First-principles data

methylated amorphous SiO2 as a model for SiOCH, with 2.8 Si–CH3 nm⁻² and 1.4 OH nm⁻², MoO2Cl2 adsorbed on a full inhibitor layer of acetylacetone (enol) (bound by Hacac + OH* → C5H7O2* + H2O; 0.7 per nm²), 1.45 nm² periodic slab model by optB88-vdW//r2SCAN+rVV10 (remark: not checked against measurements; one patch of a glass that a learned potential made; the slab may have a lower form) → molecular adsorption energy (negative if bound) -0.61 eV
H_i in a-InGaZnO4, 168-atom model no. 6, EF = E_CBM, chemical potential from ½H2 by r²SCAN (remark: a learned potential made the glass; not checked against measurements) → formation energy at the most stable site (charge +1) -1.19 eV, formation energy at the most stable site (charge -1, counting only the hydride at -1) 1.00 eV, formation energy at the most stable site (charge -1, as a hydroxyl beside two trapped electrons) 0.82 eV
reaction Ru(Me-amd)2(CO)2* → Ru(Me-amd)2(CO)* + CO* on Ru(0001), Me-amd: N,N'-dimethylacetamidinate by RPBE//rev-vdW-DF2 (remark: this method puts whole depositions too far uphill) → reaction energy (each species adsorbed separately) -0.91 eV
monoclinic hafnium oxide, Co_{i}, ground-state configuration along the migration path by r²SCAN (remark: a rival form or path lies close; the supercell may bias an open shell's anisotropy; not checked against measurements) → lowest principal value of the elastic dipole (positive if it expands the crystal) (charge 0) 2.3 eV, middle principal value of the elastic dipole (positive if it expands the crystal) (charge 0) 5.6 eV, highest principal value of the elastic dipole (positive if it expands the crystal) (charge 0) 14.3 eV
amorphous Si3N4 with 4.3 NH2 and 4.3 NH per 100 Å² of surface, reaction C2H3O2* + H* → AcOH at a full inhibitor layer of acetic acid (bound by AcOH + NH2* → C2H3O2* + NH3; 4.3 per nm²), 1.16 nm² periodic slab model by optB88-vdW//r2SCAN+rVV10 (remark: r2SCAN+rVV10 missed its lab check on layers' densities and losses; a higher saddle may lie on the way; its edge-sharing tetrahedra may be unusually reactive; one patch of a glass that a learned potential made; the saddle may be that of another motion; the slab has a lower form) → activation barrier 2.16 eV